crystal	functional	remark	ΔEel for the reaction [eV]	reaction Gibbs energy at 200 °C with all gaseous species at partial pressures of 1 bar [eV]	reaction Gibbs energy at 300 °C with all gaseous species at partial pressures of 1 bar [eV]	reaction Gibbs energy at 400 °C with all gaseous species at partial pressures of 1 bar [eV]
the reaction Ru(C2H5)Cp(CO)2(g) + 2 CH3CH(CH3)OH(g) → Ru(s) + 2 CH3C(CH2)OH(g) + 7/2 C2H4(g) + 2 CO(g)	optB88-vdW//rev-vdW-DF2	this method missed its lab check, putting depositions too far uphill	4.80	1.00	0.29	-0.42
reaction MoO2I2(g) + Si2H6(g) → Mo(s) + 2 SiO(g) + 3 H2(g) + 2 I(g)	RPBE//rev-vdW-DF2	this method missed its lab check, putting depositions too far uphill	5.49	2.58	2.00	1.43
the reaction 2 IrAl(s) + Ir(CH2CHCH2)(CO)3(g) → Al2O3(s) + 3 Ir(s) + 19/4 C(s) + 5/4 CH4(g)	rev-vdW-DF2	this method missed its lab check, putting depositions too far uphill	-10.09	-9.28	-9.12	-8.95
reaction 3 MoH2Cp2(g) + SiH4(g) → Mo3Si(s) + 6 CpH(g) + 2 H2(g)	optB88-vdW//rev-vdW-DF2	this method missed its lab check, putting depositions too far uphill	-0.69	-3.58	-4.22	-4.84
the reaction RhH(PF3)4(g) + 1/8 (CH3)3CNH2(g) → Rh(s) + 4 PF3(g) + 1/2 CH4(g) + 1/8 NH3(g)	rev-vdW-DF2	this method missed its lab check, putting depositions too far uphill	1.56	-1.23	-1.77	-2.29
reaction ScCp2Cl(g) + 4 Al(CH3)3(g) → Al3Sc(s) + AlCl(g) + 22/5 CpH(g) + 49/5 H2(g)	RPBE//rev-vdW-DF2	this method missed its lab check, putting depositions too far uphill	9.61	3.44	2.49	1.53
the reaction MoO2Cl2(g) + 5 SiH2I2(g) → MoSi2(s) + SiCl2(g) + 2 SiO(g) + 5 H2(g) + 5 I2(g)	optB88-vdW//rev-vdW-DF2	this method missed its lab check, putting depositions too far uphill	8.28	4.14	3.35	2.56
reaction 2 Co(CO)3(NO)(g) + 1/2 Si2Cl6(g) + 13/2 H2(g) → Co2Si(s) + 6 CO(g) + 3 HCl(g) + 2 NH3(g) + 2 H2O(g)	RPBE//rev-vdW-DF2	this method missed its lab check, putting depositions too far uphill	-0.33	-2.80	-3.43	-4.03